Calculated properties

diamond cubic silicon [Fd-3m], substitutional Zn next to interstitial C (Zn_{Si}–C_{i}), net spin 1 μB at charge -1 and 0 μB at charge -2, in a metastable form at charge -1 by HISS (remark: the same atoms are lower as another defect; such values missed their lab check) => emission width at 0 K (hole capture at charge -2) 0.15 eV
4H-silicon carbide [P63mc], F replacing C next to a missing C atom (FC–VC), on the hexagonal site of C and the quasi-cubic site of C, net spin 1 μB at charge +2 and 0 μB at charge +1, in a metastable form at charge +2 by HISS (remark: it has rearranged away from the named sites; such values missed their lab check) => emission width at 0 K (electron capture at charge +2) 0.38 eV
anatase titanium dioxide [I41/amd], Co replacing Ti (CoTi), net spin 3 μB at charge +2 and 2 μB at charge +1, in a metastable form at charge +1 by DD-r2SCAN (remark: the same atoms are lower as another defect; the spin is unsure; such values missed their lab check) => emission width at 0 K (electron capture at charge +2) 0.53 eV
Si2N2O [Cmc21], Sb on Si's site, net spin 1 μB at charge 0 and 0 μB at charge -1 by HISS (remark: such values missed their lab check) => emission width at 0 K (electron capture at charge 0) 0.62 eV, emission width at 0 K (hole capture at charge -1) 0.59 eV
monoclinic hafnia [P21/c], N replacing O next to N replacing O (NO–NO), on the O site with 3 Hf neighbours at a mean 2.08 Å and the O site with 3 Hf neighbours at a mean 2.08 Å, net spin 1 μB at charge +3 and 2 μB at charge +2, in a metastable form at charge +3 by r²SCAN (remark: it has rearranged away from the named sites; the spin is unsure; such values missed their lab check) => emission width at 0 K (electron capture at charge +3) 0.56 eV
diamond (carbon), Al–vacancy pair (AlC–VC), net spin 1 μB at charge -2 and 0 μB at charge -3 by HSE (remark: an unsure charge correction; such values missed their lab check) => emission width at 0 K (electron capture at charge -2) 0.17 eV, emission width at 0 K (hole capture at charge -3) 0.17 eV
corundum (aluminum oxide), Mo replacing Al (MoAl), net spin 0 μB at charge -3 and 1 μB at charge -4, in a metastable form at charge -3 by HSE (remark: a lower electronic state was found; an unsure charge correction; such values missed their lab check) => emission width at 0 K (hole capture at charge -4) 0.69 eV
wurtzite gallium nitride [P63mc], Fe replacing Ga next to a missing N atom (FeGa–VN), net spin 5 μB at charge +3 and 4 μB at charge +2, in a metastable form at charge +3 by DD-r2SCAN (remark: such values missed their lab check) => emission width at 0 K (electron capture at charge +3) 0.33 eV
β-silicon nitride [P63/m], C replacing Si next to C replacing Si (CSi–CSi), net spin 1 μB at charge -1 and 0 μB at charge -2, in a metastable form at charge -2 by HISS (remark: one charge is never the lowest (negative U); such values missed their lab check) => emission width at 0 K (hole capture at charge -2) 0.76 eV
wurtzite AlN [P63mc], Be on Al's site next to interstitial H, net spin 1 μB at charge -1 and 0 μB at charge -2 by DD-r2SCAN (remark: one charge is never the lowest (negative U); the pair isn't bound at some charges; such values missed their lab check) => emission width at 0 K (electron capture at charge -1) 0.88 eV, emission width at 0 K (hole capture at charge -2) 0.66 eV
germanium-I, substitutional Pd (PdGe), net spin 1 μB at charge +1 and 0 μB at charge 0 by r²SCAN (remark: the spin is unsure; one charge would lose its carrier to a band; such values missed their lab check) => emission width at 0 K (electron capture at charge +1) 0.02 eV
cubic scandia [Ia-3], missing Sc atom (VSc), on the Sc site with 6 O neighbours at a mean 2.12 Å, net spin 1 μB at charge -2 and 0 μB at charge -3 by HISS (remark: one charge is never the lowest (negative U); such values missed their lab check) => emission width at 0 K (electron capture at charge -2) 0.68 eV
BN [F-43m], C on N's site, net spin 0 μB at charge +1 and 1 μB at charge 0 by HISS (remark: such values missed their lab check) => emission width at 0 K (electron capture at charge +1) 0.80 eV
CuAu-I ordered InGaAs2 [P-4m2], Ag on Ga's site, net spin 0 μB at charge 0 and 1 μB at charge -1 by DD-r2SCAN (remark: the spin is unsure; such values missed their lab check) => emission width at 0 K (electron capture at charge 0) 0.07 eV, emission width at 0 K (hole capture at charge -1) 0.07 eV
rutile germania, Ag replacing Ge (AgGe), net spin 2 μB at charge -1 and 1 μB at charge -2 by DD-r2SCAN (remark: such values missed their lab check) => emission width at 0 K (hole capture at charge -2) 0.60 eV
ordered Hf0.5Zr0.5O2 [Pc], C replacing O (CO), on the O site with 2 Hf + 2 Zr neighbours at a mean 2.19 Å, net spin 0 μB at charge +2 and 1 μB at charge +1, in a metastable form at charge +2 by HSE (remark: one charge is never the lowest (negative U); the host also self-traps holes; such values missed their lab check) => emission width at 0 K (hole capture at charge +1) 0.54 eV
hexagonal La2O3 [P-3m1], Cr on La's site, net spin 0 μB at charge +3 and 1 μB at charge +2 by HSE (remark: such values missed their lab check) => emission width at 0 K (electron capture at charge +3) 0.48 eV
cubic BAs [F-43m], Bi on B's site, net spin 0 μB at charge +2 and 1 μB at charge +1 by r²SCAN (remark: such values missed their lab check) => emission width at 0 K (electron capture at charge +2) 0.12 eV, emission width at 0 K (hole capture at charge +1) 0.12 eV
cubic zinc sulphide, P replacing S (PS), net spin 1 μB at charge +2 and 0 μB at charge +1 by HISS (remark: one charge is never the lowest (negative U); such values missed their lab check) => emission width at 0 K (electron capture at charge +2) 0.28 eV
cubic cadmium telluride, Ta replacing Cd (TaCd), net spin 0 μB at charge +3 and 1 μB at charge +2 by HISS (remark: such values missed their lab check) => emission width at 0 K (electron capture at charge +3) 0.16 eV
zinc-blende GaP [F-43m], interstitial P, net spin 0 μB at charge +1 and 1 μB at charge 0, in a metastable form at charge +1 by HISS (remark: such values missed their lab check) => emission width at 0 K (electron capture at charge +1) 0.12 eV, emission width at 0 K (hole capture at charge 0) 0.14 eV
monoclinic ZrO2 [P21/c], Ir on Zr's site, net spin 1 μB at charge -2 and 0 μB at charge -3 by DD-r2SCAN (remark: one charge is never the lowest (negative U); such values missed their lab check) => emission width at 0 K (electron capture at charge -2) 0.49 eV
beta-gallium(III) oxide, N replacing O next to a missing O atom (NO–VO), on the O site with 3 Ga neighbours at a mean 1.91 Å and the O site with 4 Ga neighbours at a mean 2.01 Å, net spin 1 μB at charge 0 and 0 μB at charge -1, in a metastable form at charge -1 by HISS (remark: one charge is never the lowest (negative U); the host also self-traps holes; such values missed their lab check) => emission width at 0 K (hole capture at charge -1) 0.54 eV